Q: What does DFT (r2SCAN) give for SrN [C2/m]?
A: The mean atomic volume is 21 Å3/atom.

Task: estimate the DFT-PBEsol result for Ga2AlAs3 [P3m1].
Answer: lowest optical-branch frequency at the BZ center (negative for an imaginary mode) 57.76 1/cm, average κ_L at 300 K 32.17 W/m·K, lattice thermal conductivity perpendicular to the c axis at 300 K 34.89 W/m·K and mean κ_lat of the monoisotopic crystal at T = 300 K 32.60 W/m·K

Q: What does DFT-PBEsol give for GaB [R3m]?
A: The basal-plane resistivity scaling figure of merit (ρ_0λ) is 9.546 10⁻¹⁶ Ω m² and the ρλ along the c-axis is 6.704 10⁻¹⁶ Ω m².

Task: estimate the DFT (r2SCAN) result for Rb2TeO2F4 [I4/m] (uniaxial [001] strain of -0.8%).
Answer: average transverse strain 0.213 %

Task: estimate the MACE-MPA-0 (machine-learned potential) result for Ni2TaSi2 [Fmmm].
Answer: max. Γ phonon freq. (computed cell) 531.9 1/cm

Task: estimate the PBEsol+DMFT result for MgLaNi2P2 [P-3m1] (-1% biaxial strain in the (11-20) plane).
Answer: maximum PM-phase persistent d-shell moment 0.066 Bohr magnetons, instantaneous d-shell moment (maximum over sites) 0.948 Bohr magnetons and quasiparticle mass enhancement factor m*/m_b 1.208

Q: What does GW (G0W0@PBEsol) give for Li2TlGaS4 [I-4]?
A: The calculated E_gap is 3.0 eV.

Task: estimate the r2SCAN+D3(BJ) result for InAl3P3Bi [P3m1] (pressurized to 3 GPa).
Answer: density of states within about 0.2 eV of the Fermi energy 0.067 states/eV per atom